Computed values

At the r²SCAN+U level, rutile MnF₂ (space group P4₂/mnm) (T/K = 300) shows a median mean free path of heat carriers of 11 nm, a median group velocity of heat-carrying phonons of 2.7 km/s and a median relaxation time of heat-carrying phonons of 3.8 ps.
At the r²SCAN+rVV10 level, Nb₂PdSe₂S₄ (space group C2/m) (T/K = 300) shows a median mean free path of heat carriers of 88 nm, a median group velocity of heat-carrying phonons of 2.8 km/s and a median relaxation time of heat-carrying phonons of 29 ps.